r²SCAN gives V<sub>12</sub>PtAl<sub>3</sub> [Pmmm] an electric field gradient V<sub>zz</sub> at Pt of -0.98 ×10²¹ V/m² and an electric field gradient asymmetry η at the platinum nucleus of 0.51.
r²SCAN gives Na<sub>2</sub>ZnSiO<sub>4</sub> [Pc] a powder SHG coefficient of 0.23 pm/V, a maximum SHG coefficient d for parallel pump and harmonic polarizations of 0.37 pm/V and a Miller's delta of 0.053 pm/V.
r2SCAN+rVV10 with HSE06 band edges gives hexagonal tantalum diboride (0001) on an orthorhombic bismuth vanadate (010) substrate (remark: this method failed a lab check: a barrier's change between two metals on one substrate) an n-SBH of 0.21 eV.
r2SCAN+U predicts that Ag2MnTeO6 [R3] (at 300 K) has a frequency at which the normalised accumulated lattice thermal conductivity reaches 50% of 82 cm⁻¹ and a frequency at which the normalised accumulated lattice thermal conductivity reaches 90% of 321 cm⁻¹.
r²SCAN gives Pt<sub>2</sub>Cu<sub>5</sub>Ge [Pbam] an electric field gradient V<sub>zz</sub> at Pt of -10.1 ×10²¹ V/m² and an electric field gradient asymmetry η at the platinum nucleus of 0.40.
r²SCAN gives BaMg2Pt3 [P6/mmm] an electric field gradient V<sub>zz</sub> at Pt of -25.1 ×10²¹ V/m² and an electric field gradient asymmetry η at the platinum nucleus of 0.48.
r2SCAN + spin-orbit coupling predicts that VMn<sub>2</sub>Pd<sub>9</sub> [P4/mmm] has an orbital moment per V atom (M ∥ c) of 0.014 μB, an orbital moment per Mn atom (M ∥ c) of 0.013 μB, an orbital moment of V for a-axis magnetisation of 0.005 μB and an orbital moment of Mn for a-axis magnetisation of 0.013 μB.
r²SCAN gives MgP<sub>2</sub> [P4<sub>3</sub>2<sub>1</sub>2] an electron polaron effective mass of 1.2 mₑ.
r2SCAN + spin-orbit coupling predicts that Ni<sub>15</sub>PdSb<sub>4</sub> [P4/mmm] has an orbital moment per Pd atom (M ∥ c) of 0.027 μB and an orbital moment of Pd for a-axis magnetisation of 0.018 μB.
r2SCAN+rVV10 with HSE06 band edges predicts that S incorporated on the Cl sublattice in WO<sub>2</sub>Cl<sub>2</sub> [Pmc2<sub>1</sub>] (in equilibrium with the phases into which the crystal would decompose) (remark: further charges may be stable) has a defect formation energy at the valence band maximum (q = +1) of 0.02 eV.
HSE predicts that interstitial Ag in a-Hf–Si–N–O (18.2 at.% Hf, 18.2 at.% Si, 18.2 at.% N and 45.5 at.% O) (mean over sites) (remark: this method missed its lab check in oxides; a learned potential made the glass; only 2 of 6 sites gave a value) has an ε<sub>vert</sub>(+2→+3) − E<sub>VBM</sub> of -1.00 eV.
r²SCAN predicts that Mg<sub>2</sub>Ir<sub>5</sub>ZnP<sub>2</sub> [P4/mbm] has a visible light transmission (VLT) through a 10 nm film of 26 %.
r²SCAN predicts that In5Ge [Cmmm] has an E<sub>hull</sub> of 118 meV per atom.
r²SCAN predicts that amorphous Sb12Te54Se34 has a low-frequency dielectric constant of 25.911.
HSE06 + spin-orbit coupling gives mobile holes (h⁺) in AgCuCdSnSe<sub>4</sub> [I-4] a highest power factor normalised by the relaxation time at 300 K of 8.9 ×10¹⁰ W/(m K² s), a highest power factor normalised by the relaxation time at 600 K of 31 ×10¹⁰ W/(m K² s) and a highest power factor normalised by the relaxation time at 900 K of 54 ×10¹⁰ W/(m K² s).
r2SCAN+U predicts that BaMo<sub>2</sub>O<sub>2</sub>(P<sub>2</sub>O<sub>7</sub>)<sub>2</sub> [P2<sub>1</sub>/c] (at 300 K) has a median mean free path of heat-carrying phonons of 3.9 nm and a median τ of heat-carrying phonons of 2.2 ps.
r2SCAN + spin-orbit coupling predicts that Mn<sub>2</sub>Pd<sub>8</sub>As [P4/mmm] has an orbital moment per Mn atom (M ∥ c) of 0.014 μB and an orbital moment of Mn for a-axis magnetisation of 0.014 μB.
r²SCAN gives GdWO4Br [P-1] (at 300 K) a % of heat-carrying phonon scattering from 4ph processes of 15 and a percent of lattice heat conduction due to interband phonon tunneling of 29.
r2SCAN+rVV10 predicts that the 197Au Mössbauer parameters of K<sub>2</sub>Au<sub>2</sub>Se<sub>3</sub> [C2/c] has an electric quadrupole splitting at the gold nucleus of -5.28 mm/s, an electric field gradient V<sub>zz</sub> at Au of -49.8 ×10²¹ V/m² and an electric field gradient asymmetry η at the gold nucleus of 0.02.
r²SCAN predicts that the 193Ir Mössbauer spectrum of GaIrSe3 [Pnma] has an electric quadrupole splitting at the iridium nucleus of 1.33 mm/s, an electric field gradient V<sub>zz</sub> at Ir of 8.52 ×10²¹ V/m² and an electric field gradient asymmetry η at the iridium nucleus of 0.24.
r²SCAN predicts that Y<sub>4</sub>PdPt<sub>2</sub> [R-3m] has an electric field gradient V<sub>zz</sub> at Pt of 0.84 ×10²¹ V/m² and an electric field gradient asymmetry η at the platinum nucleus of 0.00.
r²SCAN predicts that Zr<sub>2</sub>Ru<sub>4</sub>Ga<sub>3</sub> [C2/m] has a second-order elastic constant C<sub>46</sub> of 4.8 GPa.
r2SCAN + spin-orbit coupling gives ZnSb<sub>2</sub>O<sub>6</sub> [P4<sub>2</sub>/mnm] an intrinsic carrier density at 900 K of 4.7e+15 cm⁻³.
r2SCAN + spin-orbit coupling predicts that MnFeAs [P-62m] has an orbital moment per Mn atom (M ∥ c) of 0.020 μB, an orbital moment per Fe atom (M ∥ c) of 0.063 μB, an orbital moment of Mn for a-axis magnetisation of 0.021 μB and an orbital moment of Fe for a-axis magnetisation of 0.068 μB.
r2SCAN + spin-orbit coupling gives holes in AgCuS [Pnma] (remark: The undoped crystal's own electrons and holes change the coefficient by 10 μV/K or more up to 10¹⁸ per cm³ at 600 K and up to 10¹⁹ at 900 K, and the second set's often at heavier doping and lower temperature too. Those values, of which some even have their sign reversed, hang on the gap, and on giving electrons and holes the same relaxation time. r2SCAN usually makes a gap too narrow) a thermopower S with 1e+18 carriers/cm³ at 600 K of 561 uV/K.
r2SCAN+U+rVV10 predicts that Cs<sub>2</sub>Hg<sub>2</sub>NiBr<sub>8</sub> [C2/m] has a net spin moment of 0.00 μB/atom.
r²SCAN gives Hf<sub>3</sub>AuCN [P-3m1] an electric field gradient V<sub>zz</sub> at Au of -50.0 ×10²¹ V/m², an electric field gradient asymmetry η at the gold nucleus of 0.00, an absolute value of eQV_zz/h at the gold nucleus of 661 MHz and a max. NQR freq. (Au) of 330 MHz.
r²SCAN gives Ca<sub>4</sub>Au<sub>2</sub>N [I4/mmm] an electric field gradient V<sub>zz</sub> at Au of 7.68 ×10²¹ V/m², an electric field gradient asymmetry η at the gold nucleus of 0.00, an absolute value of eQV_zz/h at the gold nucleus of 102 MHz and a max. NQR freq. (Au) of 50.8 MHz.
r²SCAN gives AlPO<sub>4</sub> [P2<sub>1</sub>] (remark: signs depend on the cell's orientation) a r12 Pockels coefficient of -0.18 pm/V and a r43 Pockels coefficient of 0.06 pm/V.
r²SCAN gives Co2Rh2Pt [C2/m] an electric field gradient V<sub>zz</sub> at Pt of 5.02 ×10²¹ V/m² and an electric field gradient asymmetry η at the platinum nucleus of 0.40.
r2SCAN with HSE06 band edges gives Al incorporated on the Ti sublattice in Sr<sub>2</sub>Ti<sub>3</sub>O<sub>8</sub> [C2/m] (site 2a at 0 0 0, in the growth that favours it most) a midgap formation energy of 0.85 eV.
r²SCAN gives Zr<sub>2</sub>IrPdCu<sub>2</sub>Al<sub>2</sub> [P-4m2] an electric field gradient V<sub>zz</sub> at Ir of 3.16 ×10²¹ V/m² and an electric field gradient asymmetry η at the iridium nucleus of 0.00.